| crystal | symmetry | system | method | remark | result |
|---|---|---|---|---|---|
| beta-Si3N4 | - | C–Mg complex (CN–MgSi), charge-state-specific ground-state geometry | r2SCAN meta-GGA | the pair may not be bound; its two charges lie on unlike sites or axes; not checked against measurements | ε(-/2-) − E_v 1.88 eV; ∂(ε(-1/-2) − E_VBM)/∂P 23 meV/GPa; pressure coefficient of E_C − ε(-1/-2) -8 meV/GPa |
| 2H-WSe2 | - | interstitial Mo (Mo_i) | DD-RSH-CAM | a lower state may be missing; less sure for a partly filled d or f shell; a charge may not be stable; this method missed its lab check | ε(3+/2+) − E_v 0.01 eV; E_c − ε(3+/2+) 1.50 eV; ε(+/0) − E_v 1.31 eV; E_c − ε(+/0) 0.20 eV; ε(0/-) − E_v 1.48 eV; E_c − ε(0/-) 0.03 eV |
| 4H-SiC | P63mc, No. 186 | As–S complex (AsSi–SC), charge-state-specific ground-state geometry | r2SCAN meta-GGA | the pair may not be bound; not checked against measurements | ε(2+/+) − E_v 1.04 eV; ∂(ε(+2/+1) − E_VBM)/∂P 7 meV/GPa; pressure coefficient of E_C − ε(+2/+1) -5 meV/GPa |
| rutile SnO2 | P42/mnm | Ga on Sn's site next to Sb on Sn's site, in its lowest form at each charge | HSEsol | not checked against measurements | ε(+/0) − E_v 0.29 eV; ∂(ε(+1/0) − E_VBM)/∂P -6 meV/GPa; pressure coefficient of E_C − ε(+1/0) 60 meV/GPa |
| GaAlSb2 | P-4m2 | interstitial N, an ordered alloy | DD-RSH-CAM | a lower state may be missing; spin-orbit coupling matters here, and is left out; a charge may not be stable; this method missed its lab check | ε(+/0) − E_v 0.02 eV; E_c − ε(+/0) 1.14 eV |
| monoclinic ZrO2 | - | La–Nb complex (LaZr–NbZr), charge-state-specific ground-state geometry | r2SCAN meta-GGA | its two charges lie on unlike sites or axes; not checked against measurements | ε(0/-) − E_v 3.38 eV; ∂(ε(0/-1) − E_VBM)/∂P 11 meV/GPa; pressure coefficient of E_C − ε(0/-1) -10 meV/GPa |
| monoclinic HfO2 | P21/c | C on O's site next to Y on Hf's site, in its lowest form at each charge | DD-r²SCAN | not checked against measurements | ε(3+/2+) − E_v 2.94 eV; ∂(ε(+3/+2) − E_VBM)/∂P -17 meV/GPa; pressure coefficient of E_C − ε(+3/+2) 25 meV/GPa |
| sinoite (Si2N2O) | - | substitutional Co on the Si site (CoSi), total spin moment of 4 μB in the -1 charge state and 3 μB in the -2 charge state | HSE06 hybrid DFT | - | ε(-/2-) − E_v 3.52 eV; E_c − ε(-/2-) 3.08 eV |
| HfSiO4 | I41/amd | Mn on Si's site | DD-RSH-CAM | less sure for a partly filled d or f shell; this method missed its lab check | ε(+/0) − E_v 1.79 eV; E_c − ε(+/0) 7.10 eV; ε(0/-) − E_v 3.18 eV; E_c − ε(0/-) 5.71 eV; ε(-/2-) − E_v 5.11 eV; E_c − ε(-/2-) 3.78 eV |
| InAl3As4 | P-43m | Ca on In's site, an ordered alloy | DD-RSH-CAM | may be too deep; not converged with the cell's size; a lower state may be missing; this method missed its lab check | ε(0/-) − E_v 0.36 eV; E_c − ε(0/-) 1.90 eV |
| Ni_i in amorphous Ta3N5 | - | averaged over the lowest-energy site in each cell | PBEsol on r²SCAN geometries | not checked against measurements; a learned potential made the glass; an electronic state is unsure; this method may prefer other sites | ε(3+/2+) − E_v 0.68 eV; ε(2+/+) − E_v 0.75 eV |
| wurtzite BeO | - | substitutional W on the Be site (WBe) | DD-RSH-CAM | spin-orbit coupling matters here, and is left out; less sure for a partly filled d or f shell; the host's gap may be too wide | ε(4+/3+) − E_v 2.16 eV; E_c − ε(4+/3+) 9.50 eV; ε(3+/2+) − E_v 3.28 eV; E_c − ε(3+/2+) 8.38 eV; ε(2+/+) − E_v 5.95 eV; E_c − ε(2+/+) 5.72 eV |